| Crystal | Symmetry | Functional | Formation energy from the elements [eV atom⁻¹] |
|---|---|---|---|
| tetragonal NiCo$_{8}$ | I4/mmm, tetragonal | r2SCAN meta-GGA | -0.02 |
| monoclinic C$_{4}$H$_{7}$BrINS$_{2}$ | Cc, monoclinic | r2SCAN meta-GGA | -0.17 |